DFT results

## Ta2CoRu3 (space group R-3m)
DFT-PBEsol results
remark: doubtful: the cell and its end members may not have kept one structure
energy of mixing from TaCo2 and TaRu2 in the Fd-3m structure: -14.67 meV/atom

## TaCoRu (space group Imma, no. 74)
vdW-DF-C09 results
remark: doubtful: it includes the strain energy of another functional's geometry
energy of mixing from TaCo2 and TaRu2 in the Fd-3m structure: -7.542 meV/atom